Formula  Space group  System  measured  Functional  Result
Cl6 Pd1 Ti1  C2  ISPIN = 1  -  r²SCAN+U+rVV10  crystallographic density Dx 3.16 g cm⁻³
Au1 Cd1 Ho1  P-62m  -  -  DFT (r2SCAN)  crystallographic density Dx 11.83 g cm⁻³; decomposition energy ΔEd (compound minus competing phases) -33 meV atom⁻¹; density of states at the Fermi energy 0.57 per eV per atom
Ta2O4TeI  Pm  -  -  DFT (r2SCAN)  crystallographic density Dx 7.11 g cm⁻³; decomposition energy ΔEd (compound minus competing phases) 32 meV atom⁻¹; cohesion energy 6.08 eV atom⁻¹
PdAuPb  Pnma  -  -  DFT (r2SCAN)  crystallographic density Dx 14.05 g cm⁻³; cohesion energy 3.56 eV atom⁻¹; density of states at the Fermi energy 0.347 per eV per atom
Ca1 Sn3 Sr5  Imm2  -  -  DFT (PBE)  crystallographic density Dx 3.66 g cm⁻³; decomposition energy ΔEd (compound minus competing phases) 53 meV atom⁻¹; cohesion energy 2.76 eV atom⁻¹
As1 F6 Sb1  R3m  -  -  r²SCAN+D4  crystallographic density Dx 3.84 g cm⁻³; decomposition energy ΔEd (compound minus competing phases) 23 meV atom⁻¹
As1 Bi1 Se2 Te1  P21/c  -  -  r²SCAN+D4  crystallographic density Dx 6.40 g cm⁻³; decomposition energy ΔEd (compound minus competing phases) 48 meV atom⁻¹
Al4 Bi1 Se5  Pmm2  -  -  r²SCAN+rVV10  crystallographic density Dx 4.51 g cm⁻³; cohesion energy 3.91 eV atom⁻¹
Br4 Tl1 Y1  P2/c  -  -  r²SCAN+rVV10  crystallographic density Dx 4.89 g cm⁻³; decomposition energy ΔEd (compound minus competing phases) 49 meV atom⁻¹; cohesion energy 3.82 eV atom⁻¹
As2 Ga1 K2 Na1  Ibam  -  density 3.25 g/cm³ (X-ray density)  DFT (r2SCAN)  crystallographic density Dx 3.25 g cm⁻³; cohesion energy 2.54 eV atom⁻¹
Cl3 Hg1 Li1  I-4m2  -  -  r²SCAN+rVV10  crystallographic density Dx 4.39 g cm⁻³; decomposition energy ΔEd (compound minus competing phases) 50 meV atom⁻¹; cohesion energy 2.57 eV atom⁻¹
NiO(OH)  Pmn21  -  NiO(OH) (β): density 4.62 g/cm³ (powder, X-ray diffraction)  r²SCAN+U  crystallographic density Dx 5.14 g cm⁻³; density of states at the Fermi energy 0.184 per eV per atom
Au1 Li2 P1  Cmcm  -  -  DFT (r2SCAN)  crystallographic density Dx 6.01 g cm⁻³; cohesion energy 3.13 eV atom⁻¹; density of states at the Fermi energy 0.01 per eV per atom
Eu1 Li2 O4 Y1  P21  -  -  DFT (r2SCAN)  crystallographic density Dx 4.94 g cm⁻³; decomposition energy ΔEd (compound minus competing phases) 26 meV atom⁻¹; cohesion energy 5.52 eV atom⁻¹
layered perovskite K2SrTa2O7  -  -  -  r²SCAN+rVV10  crystallographic density Dx 6.23 g cm⁻³; decomposition energy ΔEd (compound minus competing phases) -43 meV atom⁻¹; cohesion energy 6.42 eV atom⁻¹
F6 Fe1 Th1  P-1  -  -  r²SCAN+U  crystallographic density Dx 5.15 g cm⁻³; decomposition energy ΔEd (compound minus competing phases) 98 meV atom⁻¹
SbSeI  Pnma  -  density 5.88 g/cm³ (298 K, X-ray)  optB86b-vdW  crystallographic density Dx 5.37 g cm⁻³
Br1 F2 Tl3  Cmcm  -  -  DFT (PBEsol)  crystallographic density Dx 7.22 g cm⁻³
LaPdP  P63/mmc  -  -  DFT (r2SCAN)  crystallographic density Dx 7.24 g cm⁻³; cohesion energy 5.25 eV atom⁻¹; density of states at the Fermi energy 0.16 per eV per atom
A15 trimolybdenum silicide  -  -  density 8.97 g/cm³ (cubic, theoretical density)  DFT (PBE)  crystallographic density Dx 8.88 g cm⁻³; decomposition energy ΔEd (compound minus competing phases) -52 meV atom⁻¹; cohesion energy 6.19 eV atom⁻¹; density of states at the Fermi energy 0.47 per eV per atom
Hf2 Hg1 O6 Sr1  R32  -  -  DFT (PBE)  crystallographic density Dx 8.97 g cm⁻³; decomposition energy ΔEd (compound minus competing phases) 59 meV atom⁻¹; cohesion energy 6.04 eV atom⁻¹
Cr3 F20 Fe1 Mn4  P-1  -  -  r²SCAN+U  crystallographic density Dx 3.71 g cm⁻³; decomposition energy ΔEd (compound minus competing phases) 15 meV atom⁻¹
Cs1 Cu6 Na1 S4  P-1  -  -  DFT (r2SCAN)  crystallographic density Dx 5.09 g cm⁻³; decomposition energy ΔEd (compound minus competing phases) 45 meV atom⁻¹; cohesion energy 3.62 eV atom⁻¹
As1 Rh1 S1  P213  -  As1 Rh1 S1 (pyrite-type derivative): density 7.22 g/cm³ (298 K, X-ray density)  DFT (r2SCAN)  crystallographic density Dx 7.11 g cm⁻³; decomposition energy ΔEd (compound minus competing phases) 7 meV atom⁻¹; cohesion energy 4.49 eV atom⁻¹